{"formula": "Al₄CuMo", "sg": "#123", "xc": "DFT-PBEsol", "volume [Å³/atom]": 16.9}